Compound & Space group & Case & Functional & Remark & Result \\
\hline
amorphous HfO2 film surface with an areal OH density of 6.7/nm² & - & reaction MoCl5 → MoCl4* + Cl* at a full inhibitor layer of acetic acid (bound by AcOH + OH* → C2H3O2* + H2O; 6.7 per nm²), less one molecule per cell,, A = 1.19 nm², P = 10 Pa & transition-state theory on HSE06-D3(BJ)//r2SCAN+rVV10 & not checked against measurements; a higher saddle may lie on the way; an unconfirmed saddle; one patch of a glass that a learned potential made; with estimated vibrations & log10 of the first-order rate constant for reaction of the adsorbed species, in s⁻¹, at 400 °C -15.5 \\
single Ag atom on freestanding 1H-WS2 monolayer with one S vacancy in the top S layer & - & - & RPBE on r2SCAN+rVV10 geometries & not checked against measurements & permeation barrier through the sheet from the upper side, relative to the adsorption site where the atom lands 7.06 eV; out-of-plane diffusion barrier across the sheet from the bottom side, from the landing site 5.89 eV \\
TiN & Fm-3m & interstitial Ta & RPBE on r2SCAN geometries & not checked against measurements; it pushes an atom of Ti off its site & impurity formation energy of Ta with μ_Ta = E_bulk(Ta) 9.73 eV \\
gas-phase reaction MoCl4(NH2) → MoCl3(NH2) + Cl & - & - & CCSD(T)//PBE0-D3(BJ) & - & bond strength as the dissociation enthalpy at T = 298 K 239.8 kJ mol⁻¹ \\
polar o-phase (Pca21) ZrO2 (111) film with 8 layers of metal ions and vacuum on both sides & - & polar along c, each face carrying 4 H2O per 46 Å² cell, with 1 H⁺ fewer on the positive face and 1 more on the negative face & r2SCAN+rVV10 & the same calculation in HSE06 missed its lab check; some molecules are loosely bound and turn easily; sensitive to the arrangement of H; the k-mesh can miss a band edge & ionisation energy I from bulk Ev at the surface with positive bound charge 6.30 eV; IP (bulk VBM, P⁻ surface) 5.34 eV \\
gas-phase electron-impact dissociative ionization AlCl2(NC4H8) + e⁻ → NC4H8⁺ (rearranged) + AlCl2 + 2e⁻ & - & ligand: pyrrolidino & ωB97M-V//ωB97X-D3(BJ) & not checked against measurements & thermodynamic energy threshold E_thr at 0 K 9.20 eV \\
gaseous GaCl(OiPr) & - & name: chloro(isopropoxo)gallium & ωB97M-V//ωB97X-D3(BJ) & - & contribution of gallium 4s atomic orbitals to the molecular orbital that loses an electron on vertical ionization 38 %; contribution of oxygen 2p atomic orbitals to the molecular orbital that loses an electron on vertical ionization 18 %; contribution of chlorine 3p atomic orbitals to the molecular orbital that loses an electron on vertical ionization 17 %; contribution of gallium 4p atomic orbitals to the molecular orbital that loses an electron on vertical ionization 16 %; proportion of the orbital losing an electron on vertical ionization that is not described by the free atoms' occupied shells 7 %; rms radius of the orbital vacated by ionization without geometry relaxation 1.9 angstrom \\
ordinary near-interfacial Si–Si bond in a SiO2-on-Si0.75Ge0.25(001) stack (Si0.75Ge0.25 strained to a∥ = a_Si) & - & 1.6 Å into the Si0.75Ge0.25 from interface 1, total charge 0, reaction: among the atoms of Si-Si + H2O, a step that breaks Si-Si and O-H and forms Si-O, Si-H and Si-O & hybrid DFT (HSE06) & one path at one site in one model; not checked against measurements & reaction energy 0.31 eV \\
indium-doped TiO2 anatase with interstitial lithium (1 In in place of Ti and 1 Li_int in 8 formula units) & - & stress-free Cm phase, most stable arrangement tested, ideal anatase frame with a ≤ b & PBEsol on r2SCAN+rVV10 geometries & not checked against measurements & avg. O Born effective charge (BEC, aa component) -3.02 e; mean Born charge of oxygen in the b direction -3.03 e; mean cc component of the Born effective charge tensor of O -2.72 e; avg. Li Born effective charge (BEC, aa component) 0.92 e; mean Born charge of lithium in the b direction 0.86 e; mean cc component of the Born effective charge tensor of Li 0.97 e \\
gaseous OsBr4 & - & name: osmium tetrabromide & ωB97X-D3(BJ) & a ground state's spin is unsure & Os partial atomic charge (Hirshfeld) 0.25 e; net charge on each Br atom from Hirshfeld population analysis -0.06 e \\
a-InGaZnO (In:Ga:Zn = 5:1:3) & - & O atom (bonded to 3 In; 2.89 Å from the defect) at an O vacancy (charge 0; the missing O was bonded to 1 Ga and 2 Zn; nearest metals Ga at 1.6 Å, Zn at 1.7 Å, Zn at 1.8 Å, In at 3.0 Å and Ga at 3.4 Å) & HSE06 on r2SCAN geometries & such values missed their lab check; a learned potential made the glass & ¹⁷O NMR quadrupolar coupling parameter C_Q 6.20 MHz \\
monoclinic gallium sesquioxide & - & substitutional N on the O site (N_O), at the O site with 3 Ga neighbors (average distance 1.87 Å), spin moment 1 μB in the +2 charge state and 0 μB in the +1 charge state, with the +2 charge state in a metastable structure & hybrid DFT (HSE06) & one charge would lose its carrier to a band; the host also self-traps holes; such energies were too low in their lab check & vertical absorption energy for exciting a valence band electron to the defect at charge +2 1.29 eV \\
Mo(110), with half a layer of O in threefold hollows (2×1) & - & N atom (bonded to H, C and N; donating an H bond to O) of intact adsorbed 1,2,4-triazole, coverage 0.89 per nm² & r2SCAN ΔSCF on r2SCAN+rVV10 geometries & its lab check passed, but had no case like this & binding energy Eb of the nitrogen 1s level with respect to the Fermi energy after calibration to one experimental line 401.17 eV \\
a-InGaZnO (In:Ga:Zn = 2:1:1) & - & O atom (bonded to 3 In at 2.11 to 2.21 Å), pristine structure from quench run 7 & DFT (r2SCAN) & such values missed their lab check; a learned potential made the glass & ¹⁷O NMR quadrupolar coupling parameter C_Q 5.91 MHz; quadrupolar asymmetry parameter ηQ 0.75 \\
gas-phase ion-pair formation e⁻ + Ni(CO)2(py) → Ni(CO)(py)⁻ + CO⁺ + e⁻ & - & py: pyridine & B2GP-PLYP-D3(BJ)//ωB97X-D3(BJ) & not checked against measurements; the double hybrid and the other functionals disagree; spin-contaminated; an electronic state is unsure & thermodynamic energy threshold E_thr at 0 K 17.06 eV \\
3C-carborundum & - & substitutional Au on the C site (Au_C), [defect] = 1×10²⁰ cm⁻³, q = +3, ignoring scattering from mobile carriers & HSE06 (partly with r2SCAN force constants) + T-matrix and Boltzmann transport & the same calculation in r2SCAN missed its lab check on dopants that give free carriers; the defect's scattering is probably a little low; from a small supercell, whose images affect the defect strongly & mean phonon-defect scattering rate τ⁻¹ at 2 THz from the force-constant perturbation VK alone 0.23 ns⁻¹; mean phonon-defect scattering rate τ⁻¹ at 3 THz from the force-constant perturbation VK alone 1.5 ns⁻¹; mean phonon-defect scattering rate τ⁻¹ at 4 THz from the force-constant perturbation VK alone 11 ns⁻¹; mean phonon-defect scattering rate τ⁻¹ at 6 THz from the force-constant perturbation VK alone 89 ns⁻¹; mean phonon-defect scattering rate τ⁻¹ at 8 THz from the force-constant perturbation VK alone 110 ns⁻¹; mean phonon-defect scattering rate τ⁻¹ at 12 THz from the force-constant perturbation VK alone 110 ns⁻¹ \\